DFT results

Calculations on a Ta dopant on a Hf site adjacent to a Sc dopant on a Hf site in m-hafnium oxide (charge +1, spin 1/2, about C1 symmetry, nucleus: Hf with 7 O at 2.04 to 2.24 Å, 2.24 Å from the atom with the most spin) with HSE06 yield a net spin within the atom's Voronoi cell of -0.011 electrons, a p contribution to the site's PAW-sphere spin magnetisation of -0.001 electrons and a d-orbital spin population in the atom's PAW sphere of -0.011 electrons.
Calculations on F on C's site next to vanadium (V, which isn't a vacancy) on Si's site in 4H-SiC (P63mc) (4H polytype, charge +1, spin 3/2, on the hexagonal site of C and the quasi-cubic site of Si, about C1 symmetry, nucleus: V with 3 C at 2.00 to 2.04 Å and 1 F at 2.05 Å, part of the defect and with the most spin) with DD-PBE0 on HSE06 geometries (remark: this charge is never the stable one; a state with opposed spins is lower; the ground state is unsure) yield a net spin within the atom's Voronoi cell of 1.970 electrons.
With DD-PBE0 on HSE06 geometries, we obtain for a Cu dopant on a La site in A-lanthanum oxide (charge +2, spin 1, about C1 symmetry, nucleus: La with 7 O at 2.29 to 2.69 Å, 2.67 Å from the atom with the most spin) (remark: a lower, rearranged state exists) a net spin within the atom's Voronoi cell of 0.014 electrons.
With r2SCAN on HSE06 geometries, we obtain for Ca on Y's site next to Hf on Y's site in cubic Y2O3 (Ia-3) (charge -1, spin 1/2, on the Y site with 6 O at a mean 2.28 Å and the Y site with 6 O at a mean 2.28 Å, about C1 symmetry, nucleus: Hf with 6 O at 2.06 to 2.20 Å, part of the defect, 3.53 Å from the atom with the most spin) a net spin within the atom's Voronoi cell of 0.004 electrons.